Relaxed structures from a DFT study of an As vacancy near the interface of Al2O3 on In0.5Ga0.5As(110)

They can include metastable forms and reference structures, such as a clean host or a free molecule. Learned potentials proposed many of the starting structures, and made any amorphous part.

A periodic cell (Al60As53Ga30H4In24O90, charge +3), relaxed in r2SCAN:
261
Lattice="11.849 0 0 0 12.4576 0 0.4713 -0.3127 30.4117" pbc="T T T"
As 1.663 8.214 0.232
As 7.354 8.25 0.209
As 1.59 4.13 0.342
As 1.638 12.426 0.337
As 7.809 4.142 0.438
Ga 3.087 6.141 0.542
Ga 9.078 1.911 0.65
Ga 8.902 6.443 0.671
Ga 8.921 10.038 0.729
Ga 2.744 10.297 0.836
As 7.725 12.295 0.827
Ga 2.735 2.086 0.927
H 8.538 12.304 2.107
In 0.261 8.212 2.44
In 6.122 4.156 2.5
In 6.063 8.188 2.493
In 0.161 12.349 2.504
In 0.22 4.116 2.584
As 4.425 6.148 2.643
As 10.434 6.192 2.599
As 4.427 10.253 2.635
As 10.478 2.019 2.67
As 4.443 2.126 2.686
As 10.439 10.239 2.653
In 5.845 12.41 2.716
As 7.663 4.095 4.638
As 1.739 8.217 4.628
As 7.67 8.212 4.605
As 1.731 12.391 4.638
Ga 9.032 2.028 4.69
Ga 3.022 2.063 4.729
Ga 3.072 6.125 4.688
Ga 9.078 6.141 4.675
Ga 3.065 10.299 4.686
Ga 8.996 10.301 4.663
As 7.627 12.406 4.69
As 1.633 4.108 4.9
In 11.927 8.218 6.631
In 11.936 -0.049 6.658
As 4.491 6.146 6.717
In 6.091 8.251 6.677
As 4.464 10.311 6.722
As 10.365 10.318 6.723
As 4.461 2.038 6.762
As 10.408 2.058 6.777
In 6.125 4.085 6.763
As 10.417 6.105 6.776
In 6.058 12.382 6.768
In 0.248 4.077 7.247
As 7.652 -0.073 8.839
Ga 3.314 1.606 8.836
Ga 9.042 1.964 8.832
As 7.72 4.078 8.816
Ga 9.043 6.199 8.816
Ga 3.348 6.604 8.779
As 7.651 8.237 8.78
As 1.64 8.303 8.762
Ga 3.091 10.306 8.759
Ga 9.004 10.309 8.778
As 1.655 12.325 8.785
In 0.274 4.053 10.324
As 4.47 10.295 10.79
As 10.363 10.3 10.834
In 6.034 -0.076 10.894
In 11.94 -0.063 10.907
As 4.447 2.028 10.92
As 10.421 2.058 10.883
In 6.106 4.07 10.851
As 4.466 6.13 10.855
As 10.43 6.072 10.853
In 6.074 8.227 10.859
In 11.935 8.2 10.895
As 1.676 4.051 12.702
Ga 3.138 10.273 12.849
Ga 8.905 10.293 12.826
As 1.769 -0.119 12.913
Ga 3.063 6.096 12.887
Ga 9.051 6.099 12.93
As 1.751 8.215 12.898
As 7.648 8.163 12.935
As 7.626 -0.037 12.959
Ga 3.058 2.009 12.997
Ga 9.012 2.028 12.958
As 7.611 4.077 13.006
As 4.563 10.297 14.835
As 10.266 10.265 14.821
In 12.059 4.072 14.926
In 11.935 8.269 14.943
In 11.884 12.295 14.87
As 10.469 1.987 14.983
As 4.395 6.106 14.959
As 10.425 6.123 14.994
In 6.032 8.144 15.018
As 4.423 2.002 15.117
In 6.042 4.033 15.139
In 6.11 -0.052 15.162
Ga 2.645 6.431 16.678
Ga 3.023 10.311 16.724
As 1.635 -0.086 16.905
Ga 8.932 10.079 16.9
Ga 2.792 2.059 17.017
As 7.956 3.737 17.02
Ga 9.053 5.939 17.048
As 7.933 -0.126 17.079
As 1.408 8.474 17.106
As 1.5 4.271 17.23
As 7.565 7.962 17.172
Ga 9.734 1.775 17.396
H 4.02 10.428 17.938
H 7.179 3.901 18.308
O 3.589 6.645 18.323
O 10.329 9.997 18.262
O 10.929 2.862 18.472
O 3.393 1.474 18.872
O 9.979 5.552 18.858
O 10.444 0.541 18.967
O 4.993 4.08 19.134
Al 11.384 4.495 19.152
Al 10.967 11.376 19.172
Al 2.109 0.152 19.283
Al 3.814 5.303 19.416
O 5.174 9.046 19.55
Al 3.866 7.866 19.571
Al 7.038 8.459 19.622
O 8.045 9.901 19.648
Al 9.747 9.117 19.717
O 0.775 11.205 19.704
O 8.762 7.681 19.858
Al 11.186 1.855 19.992
Al 4.026 2.696 19.98
O 6.267 11.623 19.977
O 2.768 4.101 20.207
O 3.193 11.285 20.204
O 1.109 1.365 20.27
Al 8.991 6.047 20.257
O 2.282 8.375 20.317
Al 4.868 10.645 20.295
O 5.94 2.301 20.394
Al 6.248 4.02 20.405
O 0.685 5.689 20.379
O 7.345 5.399 20.522
O 4.526 6.526 20.524
Al 1.87 10.12 20.517
O 11.288 8.561 20.638
O 10.069 10.771 20.732
Al 6.311 0.685 20.775
O 10.916 3.617 20.758
Al 8.11 11.201 20.77
Al 0.775 7.398 20.884
O 8.05 0.53 21.085
O 6.699 7.96 21.383
Al 1.665 4.617 21.495
Al 5.938 6.333 21.612
O 10.658 1.177 21.666
O 3.55 2.155 21.661
Al 1.863 1.788 21.803
O 5.444 4.511 21.915
O 9.812 5.948 21.87
Al 11.175 9.966 21.966
O 5.229 0.406 22.072
O 1.182 9.979 22.137
O 4.984 10.204 22.063
Al 9.001 1.411 22.234
Al 10.178 4.214 22.259
O 7.753 10.494 22.385
O 1.133 3.206 22.515
Al 6.445 9.264 22.543
O 8.722 3.143 22.61
O 2.625 5.45 22.707
O 0.558 7.071 22.687
O 1.408 0.505 22.96
Al 4.809 1.97 23.006
Al 10.618 7.158 23.009
Al 11.459 0.425 23.056
O 5.194 6.605 23.175
O 10.412 8.887 23.157
Al 4.741 11.599 23.233
O 11.021 11.246 23.288
Al 4.327 5.036 23.352
O 8.925 0.438 23.71
O 11.121 4.407 23.719
Al 1.953 9.664 23.708
O 2.877 8.18 23.812
O 6.433 1.954 23.895
Al 1.956 6.62 23.914
O 4.258 3.416 24.044
Al 7.942 11.387 23.959
Al 7.567 3.297 24.124
O 3.212 10.874 24.128
O 4.066 0.73 24.151
O 6.119 8.755 24.175
O 6.239 11.678 24.186
Al 0.447 3.009 24.297
O 11.163 1.571 24.355
Al 4.514 7.663 24.401
Al 2.328 0.587 24.492
O 10.112 6.73 24.631
Al 10.703 10.039 24.594
O 6.888 4.751 24.661
O 3.591 6.031 24.912
O 0.681 9.68 24.903
O 2.043 2.257 24.972
O 8.851 10.266 24.955
Al 9.491 1.28 25.235
Al 5.979 0.644 25.293
Al 11.215 5.353 25.269
O 8.803 2.921 25.353
O 0.897 6.404 25.392
Al 3.687 2.805 25.589
O 12.057 3.848 25.856
Al 6.543 8.527 25.894
O 2.044 -0.196 26.034
O 7.709 0.456 25.964
Al 3.32 11.029 25.962
O 7.512 7.026 26.068
O 4.807 8.194 26.121
Al 9.261 7.05 26.17
O 4.996 1.806 26.348
Al 6.835 5.326 26.292
O 4.922 11.492 26.313
O 10.764 10.329 26.372
O 2.982 4.002 26.746
Al 3.774 5.625 26.65
O 10.199 5.673 26.778
O 2.509 9.721 26.821
Al 0.645 9.953 26.767
Al 8.971 10.111 26.79
O 10.086 1.425 26.883
O 7.122 9.835 26.926
O 5.363 5.455 27.098
Al 1.173 6.821 27.145
Al 8.973 3.061 27.157
Al 1.305 3.677 27.224
O 9.438 8.385 27.305
O 2.889 6.976 27.443
O 7.723 4.323 27.487
Al 3.727 8.578 27.512
O 12.145 8.283 27.601
Al 7.904 0.346 27.734
Al 5.742 10.746 27.701
Al 1.747 0.339 27.794
O 0.939 1.999 27.834
O 0.746 5.265 27.962
O 0.49 11.478 27.97
O 9.068 11.477 27.992
Al 4.94 1.223 28.102
O 6.266 -0.111 28.312
O 3.368 0.565 28.271
Al 11.076 1.87 28.252
O 8.026 1.999 28.273
O 10.387 3.516 28.328
Al 10.856 5.215 28.363
O 4.718 9.595 28.49
Al 10.657 8.26 28.633
Al 6.933 3.331 28.846
Al 10.716 11.492 28.794
O 5.411 2.586 29.043
O 10.511 6.609 29.378
O 10.69 0.725 29.524
O 10.574 9.82 29.513
H 4.616 5.805 29.8

A periodic cell (Al60As53Ga30H4In24O90, charge +2, net moment 1 μB), relaxed in r2SCAN:
261
Lattice="11.849 0 0 0 12.4576 0 0.4713 -0.3127 30.4117" pbc="T T T"
As 1.623 8.216 0.202
As 7.352 8.259 0.2
As 1.559 4.122 0.332
As 1.621 12.412 0.334
As 7.811 4.159 0.447
Ga 3.051 6.152 0.537
Ga 9.076 1.931 0.659
Ga 8.902 6.462 0.682
Ga 8.915 10.055 0.725
As 7.718 12.309 0.821
Ga 2.698 2.078 0.94
Ga 2.721 10.278 0.857
H 8.526 12.312 2.102
In 0.254 8.2 2.435
In 6.1 4.14 2.502
In 6.049 8.172 2.486
In 0.148 12.332 2.507
In 0.204 4.101 2.588
As 4.408 6.129 2.625
As 10.426 6.18 2.605
As 4.413 10.232 2.641
As 10.466 2.001 2.683
As 4.42 2.106 2.685
As 10.425 10.221 2.652
In 5.827 12.394 2.713
As 7.645 4.055 4.639
As 1.73 8.181 4.619
As 7.651 8.177 4.599
As 1.716 12.351 4.641
Ga 3.003 2.027 4.734
Ga 9.011 1.99 4.701
Ga 3.065 6.092 4.68
Ga 9.055 6.109 4.677
Ga 3.059 10.265 4.704
Ga 8.977 10.268 4.661
As 7.602 12.369 4.688
As 1.62 4.074 4.9
In 11.912 8.164 6.616
As 4.483 6.095 6.708
In 6.075 8.208 6.677
As 10.344 10.259 6.717
In 11.924 12.345 6.663
As 4.434 1.984 6.772
As 10.386 1.987 6.79
In 6.106 4.028 6.766
As 10.398 6.049 6.775
As 4.441 10.26 6.753
In 6.043 12.329 6.777
In 0.218 4.014 7.246
Ga 3.279 1.532 8.838
Ga 9.023 1.88 8.848
As 7.704 3.999 8.819
Ga 9.015 6.132 8.809
Ga 3.326 6.536 8.763
As 1.619 8.233 8.751
As 7.625 8.17 8.786
Ga 3.077 10.235 8.801
Ga 8.987 10.239 8.775
As 1.626 12.248 8.803
As 7.622 12.306 8.852
In 0.222 3.958 10.334
In 6.068 3.963 10.832
As 4.446 6.032 10.832
As 10.33 10.218 10.837
As 4.415 1.926 10.924
As 10.378 1.957 10.924
As 10.393 5.992 10.85
In 6.044 8.142 10.863
In 11.909 8.12 10.872
As 4.437 10.207 10.859
In 6.018 12.288 10.912
In 11.917 12.304 10.929
As 1.641 3.961 12.705
Ga 8.875 10.224 12.827
Ga 3.043 6.002 12.855
Ga 8.971 5.979 12.898
As 1.728 8.104 12.875
As 7.617 8.08 12.942
Ga 3.109 10.171 12.93
As 1.745 12.241 12.947
Ga 3.02 1.92 12.991
Ga 8.96 1.907 12.996
As 7.552 3.955 13.001
As 7.544 12.31 13.027
In 11.816 8.082 14.801
As 10.273 10.159 14.795
In 12.032 3.97 14.934
As 4.36 6.023 14.943
As 10.324 5.957 14.949
In 11.891 12.192 14.92
As 10.452 1.874 15.026
In 6.025 8.045 15.04
As 4.445 10.133 15.02
As 4.39 1.918 15.113
In 6.006 3.955 15.148
In 6.001 12.275 15.212
Ga 2.582 6.33 16.634
Ga 2.721 9.925 16.774
Ga 8.975 10.054 16.864
Ga 2.797 1.977 17.012
As 7.933 3.702 17.043
As 1.675 12.221 16.966
As 7.915 -0.168 17.071
Ga 9.026 5.914 17.058
As 1.062 8.161 17.077
As 1.491 4.17 17.233
As 7.578 7.949 17.189
Ga 9.729 1.798 17.414
O 3.568 6.688 18.228
H 3.487 9.512 18.184
H 7.173 3.806 18.347
O 10.367 10.04 18.252
O 10.901 2.902 18.488
O 3.41 1.507 18.884
O 9.973 5.576 18.856
O 10.46 0.578 18.961
O 4.994 4.154 19.104
Al 11.385 4.532 19.154
Al 11.011 11.418 19.155
Al 2.135 0.184 19.311
Al 3.835 5.412 19.389
Al 3.871 8.038 19.358
O 5.277 9.148 19.545
Al 7.074 8.525 19.622
O 8.083 9.967 19.635
Al 9.78 9.178 19.713
O 0.799 11.25 19.761
O 8.8 7.744 19.861
Al 11.196 1.898 19.992
Al 4.027 2.778 19.96
O 6.304 11.7 19.977
O 2.793 4.192 20.191
O 3.248 11.312 20.177
O 1.126 1.418 20.267
Al 9 6.106 20.252
O 2.288 8.414 20.274
Al 4.93 10.701 20.335
O 5.949 2.381 20.4
Al 6.251 4.103 20.37
O 0.683 5.736 20.363
O 4.557 6.689 20.404
O 7.352 5.471 20.495
Al 1.918 10.149 20.517
O 11.313 8.62 20.638
O 10.1 10.831 20.726
Al 6.335 0.763 20.773
O 10.939 3.661 20.765
Al 0.801 7.45 20.85
Al 8.147 11.268 20.759
O 8.074 0.603 21.082
O 6.747 8.027 21.387
Al 1.679 4.682 21.478
O 3.564 2.222 21.644
Al 5.907 6.438 21.55
O 10.679 1.226 21.664
Al 1.88 1.85 21.797
O 5.413 4.619 21.853
O 9.828 6.003 21.863
Al 11.215 10.023 21.952
O 5.241 0.461 22.059
O 1.225 10.024 22.138
O 5.019 10.26 22.087
Al 9.026 1.474 22.234
Al 10.199 4.275 22.255
O 7.781 10.563 22.377
O 1.156 3.269 22.506
Al 6.488 9.319 22.55
O 8.746 3.204 22.61
O 2.638 5.514 22.691
O 0.58 7.124 22.667
O 1.433 0.563 22.952
Al 4.825 2.029 22.987
Al 10.643 7.217 22.994
Al 11.485 0.479 23.051
O 5.187 6.688 23.13
O 10.44 8.947 23.147
Al 4.766 11.662 23.239
Al 4.341 5.107 23.321
O 11.054 11.3 23.281
O 8.954 0.498 23.707
O 11.143 4.462 23.715
Al 1.978 9.724 23.711
O 2.897 8.241 23.82
O 6.455 2.016 23.876
Al 1.972 6.683 23.898
O 4.285 3.482 24.018
Al 7.969 11.45 23.954
O 4.09 0.795 24.141
Al 7.592 3.355 24.119
O 3.23 10.944 24.13
O 6.155 8.804 24.177
O 6.266 11.745 24.181
O 11.19 1.629 24.347
Al 0.473 3.067 24.288
Al 4.537 7.721 24.39
Al 2.352 0.639 24.486
O 10.141 6.789 24.621
Al 10.726 10.092 24.583
O 6.906 4.808 24.652
O 3.621 6.085 24.895
O 0.704 9.737 24.9
O 8.873 10.322 24.945
O 2.07 2.313 24.953
Al 9.521 1.34 25.231
Al 6.006 0.711 25.284
O 8.827 2.978 25.349
Al 11.243 5.409 25.261
O 0.923 6.458 25.381
Al 3.712 2.867 25.565
O 12.085 3.902 25.848
Al 6.567 8.573 25.896
O 2.064 -0.134 26.032
O 7.732 0.517 25.956
Al 3.338 11.09 25.968
O 7.538 7.075 26.064
O 4.829 8.245 26.111
Al 9.288 7.101 26.162
O 5.015 1.863 26.333
Al 6.858 5.378 26.287
O 4.944 11.546 26.303
O 10.782 10.376 26.359
Al 3.796 5.679 26.634
O 3.004 4.056 26.729
O 10.224 5.722 26.767
O 2.528 9.777 26.817
Al 0.66 10.003 26.762
Al 8.995 10.161 26.782
O 10.112 1.482 26.878
O 7.146 9.887 26.919
O 5.385 5.511 27.086
Al 1.194 6.874 27.138
Al 8.998 3.115 27.154
Al 1.329 3.726 27.221
O 9.459 8.434 27.298
O 2.911 7.029 27.425
O 7.745 4.375 27.482
Al 3.748 8.63 27.502
O 12.16 8.333 27.586
Al 7.927 0.398 27.727
Al 5.765 10.799 27.691
Al 1.763 0.385 27.801
O 0.957 2.046 27.826
O 0.769 5.317 27.952
O 0.501 11.525 27.959
O 9.09 11.528 27.981
Al 4.956 1.276 28.09
O 6.287 -0.057 28.299
O 3.389 0.608 28.265
Al 11.095 1.92 28.256
O 8.05 2.05 28.263
O 10.409 3.568 28.322
Al 10.879 5.266 28.357
O 4.745 9.643 28.474
Al 10.677 8.303 28.631
Al 6.955 3.379 28.843
Al 10.732 11.536 28.799
O 5.43 2.643 29.018
O 10.525 6.653 29.37
O 10.701 0.769 29.52
O 10.582 9.863 29.506
H 4.583 5.799 29.796

A periodic cell (Al60As53Ga30H4In24O90, charge -1), relaxed in r2SCAN:
261
Lattice="11.849 0 0 0 12.4576 0 0.4713 -0.3127 30.4117" pbc="T T T"
As 1.606 4.192 0.245
As 1.629 8.338 0.209
As 7.373 8.33 0.19
As 1.64 0.063 0.353
As 7.813 4.204 0.457
Ga 3.062 6.262 0.489
Ga 9.067 1.975 0.719
Ga 8.899 6.513 0.687
Ga 8.943 10.099 0.749
As 7.714 12.358 0.839
Ga 2.742 10.388 0.893
Ga 2.736 2.177 0.974
H 8.519 12.346 2.122
In 0.211 4.197 2.491
In 6.115 4.223 2.543
As 4.442 6.238 2.544
In 0.259 8.304 2.466
In 6.066 8.287 2.487
In 0.172 -0.023 2.551
As 10.427 6.271 2.589
As 10.478 2.099 2.706
As 4.424 2.201 2.739
As 4.427 10.348 2.673
As 10.423 10.331 2.679
In 5.859 0.053 2.79
Ga 3.139 6.187 4.619
As 1.729 8.262 4.634
As 7.646 8.298 4.603
As 1.709 -0.007 4.694
As 1.665 4.192 4.726
As 7.637 4.16 4.684
Ga 9.045 6.22 4.684
Ga 3.046 10.354 4.746
Ga 8.938 10.414 4.698
As 7.591 0.092 4.792
Ga 3.024 2.129 4.83
Ga 9.088 2.148 4.81
As 4.444 6.208 6.683
As 10.407 6.182 6.745
In 6.055 8.266 6.698
In 11.88 8.344 6.654
As 10.313 10.429 6.721
In 11.911 0.063 6.756
In 5.983 4.094 6.77
As 4.454 10.353 6.772
In 5.92 0.069 6.87
As 10.565 2.305 6.857
As 4.221 2.127 6.999
In 0.614 4.509 7.188
Ga 2.708 6.081 8.461
As 1.636 8.293 8.715
As 7.626 -0.053 8.85
Ga 9.059 1.996 8.821
As 7.634 4.045 8.813
Ga 9.044 6.112 8.806
As 7.635 8.175 8.788
Ga 3.059 10.283 8.814
Ga 8.94 10.291 8.781
As 1.634 12.287 8.844
Ga 2.672 2.041 9.133
In 0.524 3.629 10.457
As 4.23 5.993 10.59
In 5.944 4.003 10.829
As 10.547 5.824 10.765
In 5.915 8.042 10.775
In 11.906 8.074 10.793
As 10.283 10.157 10.842
As 4.373 1.909 10.947
As 10.364 1.919 10.925
As 4.447 10.213 10.853
In 11.877 12.23 10.912
In 5.999 12.322 10.907
Ga 9.019 5.924 12.796
Ga 3.067 6.018 12.758
As 7.577 8 12.847
As 1.72 8.118 12.833
Ga 8.816 10.182 12.814
As 1.72 3.946 12.857
As 7.536 3.943 12.945
Ga 3.113 10.19 12.927
As 1.739 12.25 12.946
Ga 8.945 1.876 12.969
As 7.517 12.29 13.03
Ga 3.101 1.9 13.059
In 11.808 8.108 14.758
As 10.224 10.154 14.798
As 4.337 6.032 14.893
As 10.327 5.972 14.899
In 11.855 12.189 14.889
As 10.447 1.897 14.977
In 12.011 3.967 14.962
In 6.029 8.037 14.997
As 4.508 10.178 15.013
In 5.988 3.978 15.097
As 4.453 1.873 15.175
In 6.18 12.292 15.347
Ga 2.565 6.297 16.606
Ga 2.763 9.888 16.733
Ga 8.95 10.199 16.893
Ga 2.812 1.917 17.008
As 7.905 3.76 16.972
Ga 8.993 5.956 16.983
As 1.071 8.147 17.04
As 1.667 12.174 16.962
As 7.582 8.002 17.16
Ga 9.578 1.716 17.291
As 1.478 4.121 17.27
As 7.824 -0.107 17.43
O 3.56 6.638 18.212
H 3.483 9.442 18.187
H 7.163 3.854 18.292
O 10.374 9.974 18.268
O 10.772 2.796 18.448
O 9.97 5.523 18.827
O 3.416 1.444 18.908
O 10.495 0.466 19.017
O 4.984 4.098 19.101
Al 11.325 4.407 19.052
Al 11.032 11.332 19.175
Al 2.131 0.128 19.303
Al 3.866 7.988 19.333
Al 3.816 5.355 19.364
Al 7.077 8.46 19.607
O 5.273 9.084 19.57
Al 9.773 9.114 19.716
O 8.088 9.888 19.672
O 0.82 11.178 19.776
Al 11.172 1.813 19.948
O 8.801 7.674 19.856
Al 4.026 2.725 19.966
O 6.307 11.598 20.084
O 2.802 4.137 20.205
Al 9.015 6.037 20.227
O 3.261 11.259 20.206
O 1.122 1.367 20.261
O 2.303 8.366 20.293
O 5.945 2.336 20.416
Al 6.249 4.056 20.352
O 0.715 5.716 20.398
O 4.555 6.627 20.386
Al 4.922 10.62 20.375
O 7.359 5.414 20.497
Al 1.938 10.096 20.533
O 10.957 3.61 20.721
O 11.309 8.557 20.666
O 10.103 10.761 20.747
Al 8.134 11.227 20.739
Al 6.338 0.712 20.766
Al 0.816 7.408 20.864
O 8.072 0.561 21.107
O 6.752 7.971 21.39
Al 1.678 4.645 21.47
Al 5.904 6.389 21.536
O 10.689 1.206 21.682
O 3.562 2.18 21.66
Al 1.873 1.812 21.784
O 5.417 4.574 21.853
O 9.846 5.953 21.852
Al 11.219 9.976 21.956
O 5.253 0.434 22.077
O 5.014 10.202 22.134
Al 9.035 1.437 22.235
Al 10.239 4.226 22.225
O 1.235 9.978 22.154
O 7.791 10.514 22.381
O 1.155 3.229 22.506
Al 6.504 9.267 22.549
O 8.772 3.171 22.608
O 2.634 5.469 22.704
O 0.59 7.104 22.694
O 1.442 0.53 22.958
Al 4.837 2.001 22.985
Al 10.649 7.181 22.98
Al 11.494 0.447 23.055
O 5.181 6.651 23.12
O 10.449 8.911 23.169
Al 4.337 5.07 23.308
O 11.069 11.266 23.286
Al 4.786 11.632 23.254
O 8.965 0.468 23.718
O 11.154 4.42 23.712
Al 1.992 9.697 23.723
O 2.911 8.213 23.832
O 6.474 2.001 23.88
Al 1.978 6.655 23.898
Al 7.987 11.41 23.933
O 4.302 3.456 24.025
Al 7.623 3.335 24.107
O 3.233 10.929 24.146
O 4.111 0.772 24.16
O 6.179 8.754 24.182
O 6.293 11.726 24.192
Al 0.488 3.032 24.291
O 11.207 1.59 24.364
Al 4.551 7.683 24.392
Al 2.367 0.605 24.488
O 6.947 4.792 24.644
O 10.143 6.747 24.611
Al 10.743 10.066 24.588
O 3.628 6.057 24.897
O 0.719 9.71 24.913
O 8.888 10.302 24.948
O 2.087 2.283 24.951
Al 9.532 1.313 25.238
Al 6.035 0.704 25.28
O 8.848 2.957 25.349
Al 11.252 5.374 25.255
O 0.927 6.434 25.382
Al 3.722 2.837 25.568
O 12.107 3.877 25.852
Al 6.578 8.546 25.905
O 2.067 -0.154 26.043
O 7.749 0.519 25.973
Al 3.349 11.08 25.987
O 7.553 7.051 26.076
O 4.841 8.216 26.116
Al 9.304 7.078 26.155
O 5.041 1.851 26.335
Al 6.878 5.35 26.28
O 4.963 11.519 26.301
O 10.798 10.374 26.359
Al 3.802 5.654 26.634
O 3.013 4.029 26.733
O 10.231 5.696 26.763
O 2.543 9.759 26.828
Al 0.674 9.993 26.771
Al 9.012 10.149 26.781
O 10.123 1.467 26.887
O 7.164 9.866 26.917
O 5.396 5.479 27.064
Al 1.199 6.862 27.131
Al 9.015 3.094 27.157
Al 1.339 3.71 27.245
O 9.48 8.42 27.281
O 2.917 7.008 27.418
O 7.76 4.353 27.479
Al 3.76 8.608 27.513
O 12.169 8.321 27.581
Al 7.948 0.388 27.741
Al 5.786 10.782 27.689
Al 1.778 0.364 27.833
O 0.968 2.023 27.83
O 0.77 5.313 27.946
O 0.521 11.499 27.97
O 9.104 11.513 27.981
Al 4.981 1.263 28.09
O 3.421 0.58 28.234
O 6.306 -0.073 28.299
Al 11.108 1.901 28.27
O 8.071 2.039 28.281
O 10.428 3.555 28.32
Al 10.883 5.256 28.36
O 4.771 9.622 28.465
Al 10.687 8.302 28.633
Al 10.748 11.53 28.809
Al 6.98 3.371 28.861
O 5.453 2.631 29.014
O 10.533 6.653 29.355
O 10.719 0.75 29.522
O 10.6 9.861 29.501
H 4.547 5.935 29.701
